amorphous indium gallium oxide with an atomic In:Ga ratio of 1:5, O atom (bonded to 2 In and 1 Ga; 2.65 Å from the defect) at an O vacancy (charge +2; the missing O was bonded to 3 Ga; nearest metals Ga at 2.0 Å, Ga at 2.2 Å, Ga at 2.3 Å, Ga at 3.2 Å and Ga at 3.9 Å) | r2SCAN meta-GGA (remark: such values missed their lab check; a learned potential made the glass) | NQCC C_Q for ¹⁷O: 5.52 MHz | η_Q: 0.54
a-InGaZnO4 cooled at a rate of 3 × 10¹² K/s, O atom (bonded to 3 In and 1 Zn; 3.98 Å from the defect) at interstitial H (charge -1; as H on metal; nearest metals In at 1.9 Å, In at 2.0 Å, Ga at 2.7 Å, Ga at 2.8 Å and Zn at 3.0 Å) | HSE06 on r²SCAN geometries (remark: such values missed their lab check; a learned potential made the glass; usually not the lowest form at this charge) | NQCC C_Q for ¹⁷O: -2.76 MHz
amorphous In-Ga-Zn oxide (In:Ga:Zn = 1:2:1), O atom (bonded to 3 In; 3.46 Å from the defect) at an O vacancy (charge 0; the missing O was bonded to 1 In, 2 Ga and 1 Zn; nearest metals Ga at 1.6 Å, In at 1.7 Å, Ga at 2.1 Å, Zn at 2.5 Å and Zn at 3.6 Å) | HSE06 on r²SCAN geometries (remark: such values missed their lab check; a learned potential made the glass) | NQCC C_Q for ¹⁷O: 6.16 MHz
amorphous In-Ga-Zn oxide (In:Ga:Zn = 3:1:2), O atom (bonded to 3 In and 1 Zn; 3.06 Å from the defect) at an O vacancy holding one H (charge -1; as H on metal; the missing O was bonded to 2 In and 1 Ga; nearest metals In at 2.0 Å, In at 2.3 Å, Ga at 2.4 Å, Ga at 3.0 Å and Zn at 3.5 Å) | LAK on r²SCAN geometries (remark: such values missed their lab check; a learned potential made the glass; metals trap two of the electrons, and in HSE06 such forms are almost never as stable as charge +1) | NQCC C_Q for ¹⁷O: -2.29 MHz
In-Ga-Zn oxide (amorphous, 3:1:1 metal atomic ratio), O atom (bonded to 3 In; 3.61 Å from the defect) at interstitial H (charge +1; as a hydroxyl; nearest metals In at 2.5 Å, Ga at 2.6 Å, In at 2.7 Å, In at 2.7 Å and In at 2.8 Å) | r2SCAN meta-GGA (remark: such values missed their lab check; a learned potential made the glass) | NQCC C_Q for ¹⁷O: 4.61 MHz | η_Q: 0.61
amorphous In-Ga-Zn oxide (In:Ga:Zn = 5:1:3), O atom (bonded to 2 In and 2 Zn; 2.97 Å from the defect) at an O vacancy (charge +2; the missing O was bonded to 3 In; nearest metals In at 2.3 Å, In at 2.6 Å, In at 2.6 Å, Zn at 2.9 Å and In at 2.9 Å) | LAK on r²SCAN geometries (remark: such values missed their lab check; a learned potential made the glass; the sign means little, as η is near 1) | NQCC C_Q for ¹⁷O: -1.76 MHz
amorphous In-Ga-Zn oxide (In:Ga:Zn = 4:2:3), O atom (bonded to 1 In, 1 Ga and 1 Zn; 3.28 Å from the defect) at an O vacancy holding one H (charge -1; as H on metal; the missing O was bonded to 2 In and 1 Zn; nearest metals In at 1.7 Å, In at 2.1 Å, Zn at 2.1 Å, In at 3.4 Å and In at 3.5 Å) | HSE06 on r²SCAN geometries (remark: such values missed their lab check; a learned potential made the glass; metals trap two of the electrons, and in HSE06 such forms are almost never as stable as charge +1) | NQCC C_Q for ¹⁷O: 4.35 MHz
In-Ga-Zn oxide (amorphous, 1:1:2 metal atomic ratio), O atom (bonded to 1 In, 1 Ga and 1 Zn at 1.85 to 2.15 Å), defect-free, melt-quenched sample 6 | HSE06 on r²SCAN geometries (remark: such values missed their lab check; a learned potential made the glass) | NQCC C_Q for ¹⁷O: 6.89 MHz